Calculated properties

* ZrSnS2Se2 (P2/m), sheet, 1 layer: PET-OMAD-S (machine-learned potential) (remark: doubtful: it includes the strain energy of another functional's geometry) heat of formation -0.88 eV atom⁻¹
* rhombohedral ordered Li2S0.5Se0.5 (R-3m): PBE heat of formation -1.30 eV atom⁻¹
* monoclinic Mg5ZnO6 (C2/m): PBE heat of formation -2.49 eV atom⁻¹
* tetragonal YMnSi (P4/nmm): r2SCAN (remark: doubtful: it includes the strain energy of another functional's geometry) heat of formation -0.60 eV atom⁻¹